| crystal | space group | case | theory | calculated smallest valence-to-conduction band gap at the same k-point [eV] |
|---|---|---|---|---|
| In4GaAlN6 (indium gallium aluminum nitride) | Cm | (010) slab, film thickness 5.1 Å | r²SCAN | 0.549 |